{"formula": "a-SiO2 (normal density, bond-switching model)", "case": "one Kr atom, lowest-energy solute site in one amorphous cell, centred 3.21 Å from the nearest atom of the solute-free host, minimum solute–host separation r(Kr–O) = 3.26 Å", "xc": "r2SCAN on r2SCAN+rVV10 geometries", "remark": "not checked against measurements; the glass is a bond-switching model", "solution energy (from the free gas, negative if bound) [eV]": -0.04}
{"formula": "monoclinic ZrO2", "sg": "P21/c", "case": "H migration by the interstitial mechanism, path: the lowest for long-range travel within one plane, charge -1", "xc": "PBEsol", "remark": "not checked against measurements", "lowest principal value of the saddle's elastic dipole less the ground state's orientation average (positive if it expands the crystal) [eV]": -4.1, "middle principal value of the saddle's elastic dipole less the ground state's orientation average (positive if it expands the crystal) [eV]": 0.1, "highest principal value of the saddle's elastic dipole less the ground state's orientation average (positive if it expands the crystal) [eV]": 5.9}
{"formula": "alpha-Al2O3", "sg": "R-3c", "case": "interstitial Al, in its lowest form at each charge", "xc": "HSE06", "remark": "not checked against measurements", "change in formation energy at a hydrostatic volume change of -1.5% (charge +3, Fermi level at the valence band top) [meV]": 319, "change in formation energy at a hydrostatic volume change of +1.5% (charge +3, Fermi level at the valence band top) [meV]": -312, "change in formation energy at -2% biaxial strain in the (001) plane (charge +3, Fermi level at the valence band top) [meV]": 428, "change in formation energy at +2% biaxial strain in the (001) plane (charge +3, Fermi level at the valence band top) [meV]": 275, "change in formation energy at -1% strain under uniaxial stress along [100] (charge +3, Fermi level at the valence band top) [meV]": 74, "change in formation energy at +1% strain under uniaxial stress along [100] (charge +3, Fermi level at the valence band top) [meV]": 45}
{"formula": "fluorite calcium fluoride", "case": "O substitutional on F", "xc": "DD-RSH-CAM", "distance from the O atom to its nearest neighbour, Ca (charge 0) [Å]": 2.38, "displacement of the O atom from the lattice site (charge 0) [Å]": 0.00, "distance from the O atom to its nearest neighbour, Ca (charge -1) [Å]": 2.21, "displacement of the O atom from the lattice site (charge -1) [Å]": 0.00}
{"formula": "CNH/C49-TiSi2(021) (Si-terminated, a < c < b)", "xc": "RPBE//rev-vdW-DF2", "remark": "the same calculation in rev-vdW-DF2 missed its lab check", "formation energy (against CH4(g), NH3(g) and H2(g)) [eV]": 2.49}
{"formula": "regular Si-Si bond with added Cl near the SiO2/Si(001) interface (model 2)", "case": "located in Si, interface 1 at a distance of 1.9 Å", "xc": "HSE06", "remark": "one site in one model", "net spin moment (charge state 0) [μB]": 1, "length of the Cl atom's shortest bond, to Si (charge state 0) [Å]": 2.1, "intrinsic atomic orbital (IAO) charge of the Cl atom (charge state 0) [e]": -0.28, "largest Hirshfeld spin of one atom, on Si (charge state 0) [μB]": 0.54}
{"formula": "rutile tin dioxide", "sg": "P4_2/mnm, tetragonal", "case": "N interstitial", "xc": "r²SCAN", "remark": "the spin is unsure; a lower state may be missing", "unpaired electrons (charge +3)": 0.0, "unpaired electrons (charge +2)": 1, "unpaired electrons (charge +1)": 0.0, "unpaired electrons (charge 0)": 1, "local moment on the N atom (charge +2, in its PAW sphere) [μB]": 0.47, "local moment on the N atom (charge 0, in its PAW sphere) [μB]": 0.49}
{"formula": "cyclo[CH2CH2CH2CH2CH2CH2] adsorbed on Si-terminated hexagonal MoSi2(10-11)", "xc": "rev-vdW-DF2", "C-C bond length within the adsorbate [Å]": 1.53}
{"formula": "rutile TiO2", "sg": "P42/mnm", "case": "vacancy of Ti, charge 0, spin 1, about C1 symmetry, nucleus: Ti with 6 O at 1.75 to 2.41 Å, 3.12 Å from the atom with the most spin", "xc": "PBEsol on HSE06 geometries", "remark": "the state is in doubt", "isotropic ⁴⁷Ti hyperfine coupling a [MHz]": -0.43, "axial ⁴⁷Ti hyperfine coupling b (A∥ = a + 2b) [MHz]": -0.74, "quadrupole coupling eQVzz/h of ⁴⁷Ti [MHz]": 42.2, "net spin on the atom (in its Voronoi cell) [electrons]": 0.012}
{"formula": "am-Ga2O3", "case": "Ga atom (bonded to 4 O; 2.38 Å from the defect) at an O vacancy holding one H (charge -1; as H on metal; the missing O was bonded to 4 Ga; nearest metals Ga at 1.2 Å, Ga at 1.5 Å, Ga at 3.2 Å, Ga at 3.4 Å and Ga at 3.4 Å)", "xc": "r²SCAN", "remark": "not checked against measurements; a learned potential made the glass; metals trap two of the electrons, and in HSE06 such forms are almost never as stable as charge +1; without the cell's charged background, about 0.2 eV higher per unit of positive charge; with the core hole its sign may differ", "initial-state Ga 1s binding-energy shift (relative to its element's mean in the defect-free film) [eV]": -0.01, "initial-state Ga 1s binding-energy shift (relative to the same atom without the defect) [eV]": -0.04}
{"formula": "a-HfO2 (6.7 OH/nm²)", "case": "reaction O-H* + Hf(NMe2)4 → O-Hf(NMe2)3* + HNMe2 (Hf(NMe2)4 = tetrakis(dimethylamido)hafnium) at a full inhibitor layer of bis(dimethylamino)dimethylsilane (bound by SiMe2(NMe2)2 + H* → SiC4H12N* + C2H7N; 1.7 per nm²), 1.19 nm² periodic slab, gas held at 10 Pa", "xc": "transition-state theory on r2SCAN+rVV10", "remark": "not checked against measurements; from a constrained structure, not a true saddle; includes a rearrangement of the surface; one patch of a glass that a learned potential made; the top may be a constrained point on the way into the layer; with estimated vibrations", "Arrhenius activation energy of the reaction from the adsorbed state (250 °C) [eV]": 1.11, "log10 of the prefactor of the reaction from the adsorbed state in s⁻¹ (250 °C)": 7.5, "log10 of the rate constant of the reaction from the adsorbed state in s⁻¹ (250 °C)": -3.2, "log10 of the reverse rate constant in s⁻¹ (250 °C)": 0.3, "log10 of the reaction probability per collision (250 °C)": -14.6}
{"formula": "amorphous indium gallium zinc oxide with an atomic ratio of In:Ga:Zn = 1:1:2", "case": "O atom (neighbours Zn at 1.94 Å (which has 5 O), Zn at 1.97 Å (4 O), Zn at 2.12 Å (4 O), In at 2.14 Å (4 O); 3.42 Å from the defect) at an O vacancy holding two H (charge +1; as H2; the missing O was bonded to 2 In and 2 Zn; nearest metals In at 2.1 Å, Zn at 2.3 Å, In at 2.6 Å, Zn at 3.0 Å and Ga at 3.4 Å)", "xc": "HSE06 on r2SCAN geometries", "remark": "not checked against measurements; a learned potential made the glass; it may ionize in a larger cell; this form is never the stable one in HSE06", "isotropic ¹⁷O hyperfine coupling [MHz]": -88.0, "principal ¹⁷O hyperfine value (smallest in size) [MHz]": -73.0, "principal ¹⁷O hyperfine value (middle in size) [MHz]": -74.0, "principal ¹⁷O hyperfine value (largest in size) [MHz]": -117}
{"formula": "surface reaction SiSiSi_ads → Si2_ads + Si_ads on single-crystal Ru(10-15)", "xc": "rev-vdW-DF2", "remark": "not checked against measurements; an adsorbate's atoms are at most weakly bonded to each other", "reaction energy (each species adsorbed separately) [eV]": -0.20}
{"formula": "low-density a-InGaZnO4 (ρ = 5.24 g/cm³)", "case": "Zn atom (bonded to 4 O at 1.95 to 2.10 Å), defect-free, melt-quenched sample 5", "xc": "HSE06 on r2SCAN geometries", "remark": "such values missed their lab check; a learned potential made the glass", "quadrupole coupling C_Q of ⁶⁷Zn [MHz]": 17.1}
{"formula": "titanium trialuminide (Al3Ti)", "sg": "I4/mmm, tetragonal", "case": "freestanding NW (wire axis ∥ [100], D = 0.65 nm), D022 structure, 8 atoms per repeat, as Al6Ti2, 300 K, current along the wire", "xc": "r²SCAN", "remark": "not checked against measurements; magnetic here, unlike the bulk, perhaps spuriously; very sensitive to the Fermi level", "ballistic conductance [G₀]": 1.26, "ballistic conductance per cross-sectional area [×10¹⁵ S/m²]": 0.299, "ratio to the bulk's ballistic conductance per area": 0.542, "ratio to the bulk's conductivity (at the same constant relaxation time)": 0.494, "share of the ballistic conductance in the majority spin channel [%]": 44}
{"formula": "vacuum-separated Hf0.5Zr0.5O2 (110) slab containing 8 cation layers and constructed from the monoclinic structure (space group P21/c)", "case": "clean slab, biaxial strain ε = -3%, Hf planes alternating with Zr planes", "xc": "r2SCAN+rVV10", "remark": "not checked against measurements; the k-mesh can miss a band edge", "electron affinity (from the bulk band edge, face with the higher vacuum level) [eV]": 1.65, "electron affinity (from the bulk band edge, face with the lower vacuum level) [eV]": 1.59}
{"formula": "Langmuir–Hinshelwood step cyclo[CCH(O)CH2CH2CCHCH2CH2](a) + O(a) → cyclo[CCH(O)CH2CH2CCHCH2CH](a) + OH(a) over Rh(111)", "xc": "optB88-vdW//rev-vdW-DF2", "remark": "not checked against measurements", "reaction energy (each species adsorbed separately) [eV]": -0.09}
{"formula": "gas-phase reaction IrI → Ir + I", "xc": "a collision-limit estimate on r2SCAN-D4//PBE0-D3(BJ)", "remark": "not checked against measurements; spin-orbit coupling is treated only roughly", "log10 of an upper bound on the high-pressure rate constant in s⁻¹ (200 °C)": -14.5, "log10 of an upper bound on the high-pressure rate constant in s⁻¹ (300 °C)": -9.4, "log10 of an upper bound on the high-pressure rate constant in s⁻¹ (400 °C)": -5.8}
{"formula": "polar orthorhombic (Pca21) HfO2 with Sr on 3.12% of the cation sites and compensating vacancies on 1.56% of the O sites", "case": "stress-free, one quasi-random Hf31SrO63 cell, single domain, axis 1 the long one and 3 along the polarization as counted from fluorite", "xc": "r²SCAN", "remark": "not checked against measurements", "piezoelectric constant e33 [C/m²]": -1.26, "piezoelectric constant e31 [C/m²]": -1.74, "piezoelectric constant e32 [C/m²]": -1.54, "piezoelectric constant e15 [C/m²]": -0.31, "piezoelectric constant e24 [C/m²]": 0.54}
{"formula": "polar orthorhombic (Pca21) ZrO2 with K on 6.25% of the cation sites and compensating vacancies on 4.69% of the O sites", "case": "stress-free, one quasi-random Zr30K2O61 cell", "xc": "HSE06", "remark": "not checked against measurements; a more distorted form of the stress-free polar phase is lower", "calculated band gap (counting any defect levels) [eV]": 5.13}
{"formula": "bare Ag(111) substrate", "case": "ordered monolayer of the phosphonic acid C12H27O3P (R-PO(OH)2 → RPO3H* + ½ H2, R = dodecyl), areal density 4.63 nm⁻², 1-molecule supercell", "xc": "rev-vdW-DF2", "remark": "this kind of calculation missed its lab check; such changes were mostly too negative", "change in work function on coating [eV]": -0.81}
{"formula": "N-substituted 4H-SiC (P63mc, 2.08% of C atoms replaced, dopant density 1.0×10²¹ cm⁻³)", "case": "periodically repeated neutral dopants, k site coordinated by 4 Si, r2SCAN lattice constants of the pristine host, site symmetry 3m, no SOC", "xc": "LAK on r2SCAN geometries", "remark": "not checked against measurements; another form is close in energy, and other methods may prefer it", "shift on doping of the lowest level into which the conduction band edge splits [eV]": -0.320, "spectral weight of the lowest level into which the conduction band edge splits [%]": 29, "shift on doping of the second-lowest level into which the conduction band edge splits [eV]": -0.017, "spectral weight of the second-lowest level into which the conduction band edge splits [%]": 66}
{"formula": "pair of neutral K and V atoms in vacuum", "case": "lowest of the calculated electronic states", "xc": "scalar-relativistic r2SCAN", "highest occupied orbital energy (1.1 Å apart) [eV]": -4.43, "highest occupied orbital energy (1.2 Å apart) [eV]": -3.69, "highest occupied orbital energy (1.3 Å apart) [eV]": -3.26, "highest occupied orbital energy (1.4 Å apart) [eV]": -3.00, "highest occupied orbital energy (1.5 Å apart) [eV]": -2.90, "highest occupied orbital energy (1.6 Å apart) [eV]": -2.88}
{"formula": "reaction CoCp(CO)2* → Co(cyclo[CCHCHCHCH])(CO)2* + H* on Co/Si-terminated CoSi(100)", "xc": "harmonic transition-state theory on optB88-vdW//rev-vdW-DF2", "remark": "the same calculation in rev-vdW-DF2 missed its lab check on barriers", "log10 of the forward rate constant in s⁻¹ (200 °C)": 11.4, "log10 of the forward rate constant in s⁻¹ (300 °C)": 11.6, "log10 of the forward rate constant in s⁻¹ (400 °C)": 11.8, "log10 of the backward rate constant in s⁻¹ (300 °C, per site at unit coverages)": 9.7, "log10 of the reaction probability per collision from the gas (300 °C)": 0.0}
{"formula": "clean (110) surface of nickel", "case": "removal of one surface atom as Ni(g), cell area 0.68 nm²", "xc": "r2SCAN+rVV10", "remark": "not checked against measurements; an upper bound; its electronic state is in doubt", "removal energy (at the easiest site found, with any ligands taken from the surface) [eV]": 5.33}
{"formula": "clean Si(100)-p(2×2) with buckled dimers", "case": "C atom (in C9H17HfN2; bonded to H, 2 C and Hf; one of 5 alike) of the adsorbed product of the step HfCp(NMe2)3 → Hf(C5H5)(NMe2)2* + NMe2*, surface concentration Γ = 0.85 nm⁻²", "xc": "HSE06 ΔSCF on r2SCAN+rVV10 geometries", "remark": "its lab check passed, but had no case like this; the product may have lower forms", "core-level C 1s binding energy (from the vacuum level of the adsorbate-free surface, calibrated to one measured line) [eV]": 290.22}
{"formula": "amorphous indium gallium zinc oxide with an atomic ratio of In:Ga:Zn = 2:1:2", "case": "Zn atom (bonded to 3 O and 1 H; to 4 O without the defect; 1.99 Å from the defect) at an O vacancy holding one H (charge -1; as H on metal; the missing O was bonded to 2 In and 2 Zn; nearest metals Zn at 2.0 Å, In at 2.1 Å, In at 2.3 Å, Zn at 2.4 Å and Ga at 2.7 Å)", "xc": "r²SCAN", "remark": "such values missed their lab check; a learned potential made the glass; it may ionize in a larger cell; metals trap two of the electrons, and in HSE06 such forms are almost never as stable as charge +1", "quadrupole coupling C_Q of ⁶⁷Zn [MHz]": 20.2, "field-gradient asymmetry η": 0.71}
{"formula": "H-covered Si0.5Ge0.5(001)-2×1, strained to the lattice of Si (−2.0%)", "case": "reaction H* + H* → H2(g) (recombinative desorption) at neighbouring atoms of two dimers in one row (Si-H and Si-H), 2.36 nm² cell", "xc": "RPBE//r2SCAN+rVV10", "remark": "r2SCAN+rVV10 missed its lab check on barriers; one random arrangement of the alloy", "activation barrier [eV]": 2.17, "reverse barrier (from the adsorbed products) [eV]": 0.00, "overall barrier (largest rise from any state to a later one, desorption included) [eV]": 2.17}
{"formula": "elementary step Mo(CH2CHCH2)* + O* → Mo(CH2CCH2)* + OH* on Mo(321)", "xc": "optB88-vdW//rev-vdW-DF2", "remark": "the same calculation in rev-vdW-DF2 missed its lab check", "activation barrier from the separately adsorbed reactants [eV]": 1.59}
{"formula": "gas-phase electron–OsI4 collision process yielding the OsI3⁺ fragment ion, a neutral I atom and 2 free electrons", "xc": "PBE0-D3(BJ)//ωB97X-D3(BJ)", "remark": "not checked against measurements", "thermochemical threshold energy at 0 K [eV]": 10.16}
{"formula": "rhodium silicide (RhSi)", "sg": "Pnma, orthorhombic", "case": "freestanding 0.32-nm-thick (001)-oriented thin film, 4-atomic-layer slab, Si-terminated on both sides, unrelaxed spacing of 0.93 Å to the subsurface Rh layer", "xc": "r²SCAN", "remark": "not checked against measurements; the relaxation wasn't fully converged; magnetic here, unlike the bulk, perhaps spuriously", "excess energy over the bulk crystal (0 K) [eV/atom]": 1.211, "excess energy per nominal surface area (0 K) [J/m²]": 2.26}
{"formula": "aqueous oxidation of the Si-Si bond of SiH2(OH)-SiH2PH2 (a cluster model of phosphorus-doped silicon) by HO2⁻", "case": "3 additional explicit water molecules, 1 M etchant, stepwise oxidation", "xc": "LC-ωPBE-D3(BJ)/SMD//B3LYP-D4", "remark": "this method missed its lab check; the change with temperature is unreliable", "log10 of the Eyring rate per bond in s⁻¹ (80 °C, 1 mol/L of etchant)": 5.5}